Simulation summary

Bi2FeInO6 (R3) by r2SCAN+U → shortest Fe–O distance 1.98 Å, shortest In–O distance 2.11 Å, shortest Bi–O distance 2.25 Å